Computed values

We ran PBEsol, with HSE06's band energies on zinc-blende ZnS and found that its hole transport relaxation time τ_h is 24 fs, its mobility of holes along the most favourable axis, computed using full matrix elements is 48 cm²/Vs, its HSE06 valence-band density-of-states mass is 1.47 m0, its product of the hole mobility and the 3/2 power of the relative DOS effective mass is 85 cm²/Vs and its relative contribution of acoustic phonons to the hole resistivity is 10 %.